Calculated properties

Within r2SCAN, InRh2 (Pnma) is found to have an EFG tensor eigenvalue Vzz for In of 4.72 ×10²¹ V/m², an asymmetry parameter of the electric field gradient at In of 0.55, an absolute value of the nuclear quadrupole coupling constant of indium of 88.1 MHz and a maximum indium nuclear quadrupole resonance (NQR) frequency of 14.3 MHz.

Within r2SCAN+rVV10, Ag2GaSnTe4 (Fmm2) is found to have an EFG tensor eigenvalue Vzz for Ag of 1.88 ×10²¹ V/m², an asymmetry parameter of the electric field gradient at Ag of 0.41, an EFG tensor eigenvalue Vzz for Ga of -1.18 ×10²¹ V/m², an asymmetry parameter of the electric field gradient at Ga of 0.44, an absolute value of the nuclear quadrupole coupling constant of gallium of 4.86 MHz and a maximum gallium nuclear quadrupole resonance (NQR) frequency of 2.51 MHz.